DFT results

F diffusion along the coincidence interface of Ir(111) with O-terminated α-quartz SiO2(0001), matched at 13:4 surface cells, rotated by 13.9°, SiO2 strained by -0.4% and -0.4% by DFT (r2SCAN) (remark: this method missed its lab check; an idealized interface; metastable, as the host can rebuild around the defect; some host atoms leave their sites in the lowest form; the defect probably lies lower away from the interface) -> energy of the F interstitial relative to the lowest-energy F configuration there 0.00 eV